First-principles data

At the ωB97M-V/SMD//B3LYP-D4 level, the third activated complex of the reaction in which HCl splits the indium–phosphorus bond of InCl2(H2O)-PH2 (a cluster mimicking InP) in aqueous solution (3 further explicit waters, etchant at 1 mol/L, its parts already together, a path on which the metal first binds the new group; at this point: In-P breaks) shows a In-P Wiberg bond order (bond to the leaving group) of 0.08, an intrinsic atomic orbital charge on the central In of 1.19 e and an intrinsic atomic orbital charge on the leaving P of 0.06 e.

At the ωB97M-V/SMD//B3LYP-D4 level, the first transition state in the aqueous oxidation of the In-P bond of In(OH)2(H2O)-PH2 (a cluster model of InP) by HO2⁻ (3 further explicit waters, etchant at 1 mol/L, multistep oxidation; at this point: P-O forms, O-O breaks and 2 H transfers) (remark: probably too high, as this functional overestimates saddles with a long O-O bond) shows a In-P Wiberg bond order (bond to the leaving group) of 0.78, an intrinsic atomic orbital charge on the central In of 1.36 e and an intrinsic atomic orbital charge on the leaving P of -0.10 e.